First-principles data

Within GGA-PBEsol, Ba₂ScLiO₄ (space group P4/mmm, #123) (remark: without LO-TO splitting) is found to have a highest phonon wavenumber at q = 0 (without LO–TO splitting) of 805 cm⁻¹.
hafnium silicate (space group P6₃mc, #186) (using the TiSiO₄ cell parameters) was studied in DD-RSH-CAM, where its calculated direct gap Eg,dir equals 9.602 eV.
Within MS-PBEl, RbLiCdO₂ (space group P3m1, #156) (remark: doubtful: the cell isn't fully relaxed) is found to have a ΔEf of -1.20 eV per atom.
Within LDA, Nb₄N₅ (space group I4/m, #87) ([100] axis strained uniaxially by +1.5%) is found to have a density of states within about 0.2 eV of the Fermi energy of 0.232 states/eV per atom.
Within BEEF-vdW, Au2HgSiSe4 (space group I-42m) is found to have a ΔEf of -0.09 eV per atom.
SrMg₆InGa (space group P4mm, #99) was studied in HSE, where its V/N equals 24.9 Å^3/atom.
BaLaCuSe₄ (space group I4mm, #107) was studied in MACE-MPA-0 (machine-learned potential) (remark: without LO-TO splitting), where its highest phonon wavenumber at q = 0 (without LO–TO splitting) equals 190 cm⁻¹.
KBr₂ (space group C2/m, #12) ((100)-plane biaxial strain: +3%) was studied in AM05, where its elastic strain energy equals 2.710 meV/atom and its direction-averaged in-plane stress σip (positive for tension) equals 0.333 GPa.
Within LDA, In₂Ga₂PSbAs₂ (space group Pm, #6) is found to have a V/N of 25.5 Å^3/atom.
MgLu₃C (space group Pm-3m, #221) (using the MgY₃C cell parameters) was studied in HSE, where its calculated E_gap equals 0.00 eV.
Within rSCAN, ZrPtPdIn (space group F-43m) is found to have a ΔEf of -0.87 eV per atom.
ordered Mg₀.₅Hg₀.₅S (space group P3m1, #156) ([1-100] axis strained uniaxially by +2.25%) was studied in r2SCAN+D3(BJ), where its calculated direct gap Eg,dir equals 0.907 eV.